Simulation summary

Formula & Case & Functional & Remark & Result \\
\hline
MoO(OH)Br$_{2}$ on Si-terminated tetragonal MoSi$_{2}$(112) & - & rev-vdW-DF2 & the surface itself rearranges & largest Mo-O bond length inside the adsorbate 2.32 angstrom; length of the O–H bond in the adsorbed state 0.99 angstrom \\
MoO$_{2}$I$_{2}$ on Al/Mo(321) at an Al precoverage of 5.4 atoms/nm² & surface cell area 1.11 nm² & rev-vdW-DF2 & it may split as it lands & largest Mo-O bond length inside the adsorbate 2.11 angstrom \\